DFT results

Task: estimate the r²SCAN+rVV10 result for the reaction Ga(CH3)3(g) + H* → Ga(CH3)2* + CH4(g) (exchange with a surface group; the two bonds swap partners) at a surface Si atom on Si(001)-(2×1):H (computational cell spanning 2.36 nm^2).
Answer: length of the new gallium–silicon bond in the reaction product 2.40 Å